reaction of SnF₃–OSn(OH)₃ (model compound for SnO₂) with HF and the H₃O⁺ ion that cleaves the Sn–O linkage in water, 3 further explicit waters, etchant at 1 mol/L, its parts already together, a path on which the metal first binds the new group | PBE0-D3(BJ)/SMD//B3LYP-D4 (remark: this method missed its lab check; the metal has fewer neighbors than in many solids, so may react far more easily than its film; the metal may hold too few waters; ωB97M-V's barriers on metals are below measured ones; forms with a further bridge, which can be much lower, were left out) | Gibbs energy barrier at 25 °C (largest rise from the reactants or any minimum reached first): 68.7 kJ/mol | log10 of the Eyring rate per bond in s⁻¹ (25 °C, 1 mol/L of preassociated etchant): 0.8